Simulation summary

formula, symmetry, system, theory, remark, result, expt.
tetragonal Zn2TiO4, P4322, "Ag incorporated on the Zn sublattice (6-fold site), 1 in 8", DFT (LDA), doubtful, total spin moment per cell 0.246 Bohr magnetons; highest spin magnetic moment among all atomic sites 0.100 Bohr magnetons, -
rhombohedral Mg2LaAu4Zn, R-3m, "(11-20) facet, 11.3 Å film", HSEsol, doubtful, DOS within ~0.2 eV of E_F 0.481 states/eV per atom, -
Mg2ZnO3, Cmc21, "(100) surface, 14.7 Å film", SCAN, -, theoretical band-gap energy 3.02 eV, -
TaMnFeSn, F-43m, "neutral Mn vacancy, 32-atom cell", PBEsol+DMFT, -, largest paramagnetic-state d-shell local moment at long times 0.322 Bohr magnetons; instantaneous d-shell moment (maximum over sites) 1.865 Bohr magnetons, -
RbSnTe2S, P-1, -, DFT-r2SCAN, doubtful, harmonic mean of the directional hole effective masses 0.495 m₀, -
Pt3TeS5, -, "neutral S vacancy defect (site 3 of 5) in a sheet, 27-atom cell", SG4, -, theoretical maximum gap around the Fermi energy 0.558 eV; theoretical energy separation between the highest filled and lowest empty states 0.558 eV, -
Zn2InAl2, I4/mmm, "(100) surface, 4.0 Å film", r2SCAN+SOC, -, specific surface energy 0.92 J/m2, -
rhombohedral Ir2PdNi, R-3m, "(11-20) facet, 6.7 Å film", SOGGA, -, theoretical band-gap energy 0.00 eV, -
tetragonal LiTlSe2, I-42d, "(110) facet, 10.5 Å film", vdW-DF3-opt1, -, valence band maximum below the vacuum level 6.10 eV, -
In2Al4As3Sb3, Cm, "Ga substituting for Al (site 1 of 4), 4.17% Ga", DFT-HSE06, -, theoretical maximum gap around the Fermi energy 0.989 eV; theoretical energy separation between the highest filled and lowest empty states 0.989 eV, -
L12 Ni3Fe, Pm-3m, -, HSE12s, "doubtful: the run may have ended in a false, metastable or unconverged electronic or spin state", DOS within ~0.4 eV of E_F 0.174 states/eV per atom; spin polarization near the Fermi level 27.02 %; highest spin magnetic moment among all atomic sites 3.673 Bohr magnetons, "ordered moment = 3 μB (for Fe, ordered alloy, approximate value, neutron scattering)"
rhombohedral Ta5Nb2C7, R-3m, "B incorporated on the C sublattice (site 2 of 4), 14.3% B", HISS, -, DOS within ~0.4 eV of E_F 0.253 states/eV per atom, -